DFT results

a-InGaZnO4 model prepared by cooling at 270 K/ps, Zn atom (neighbours O at 1.93, 2.00 and 2.04 Å; H at 1.69 Å; nearest metal Zn at 2.83 Å; 1.64 Å from the defect) at an O vacancy holding one H (charge +1; as H on metal; the missing O was bonded to 1 In, 1 Ga and 2 Zn; nearest metals Zn at 1.6 Å, In at 2.2 Å, Zn at 2.6 Å, Ga at 3.1 Å and In at 3.4 Å)
functional: DFT (r2SCAN)
remark: such values missed their lab check; a learned potential made the glass; includes a lasting rearrangement of the glass; the sign means little, as η is near 1
⁶⁷Zn quadrupolar coupling constant C_Q: 13.8 MHz
quadrupolar asymmetry: 0.95